DFT results

## pristine (001) facet of m-HfO₂, F atom (bonded to 2 Hf of the surface; F-surface Hf 2.05 to 2.19 Å) of reacted ClF3 (split into ClF (on O) and 2 × F (on Hf)), θ = 0.95 nm⁻²
r2SCAN+rVV10 results
remark: the surface is metastable, as it has a lower form; other products may be lower
vertical position with respect to the top non-H surface atom prior to adsorption: 0.1 Å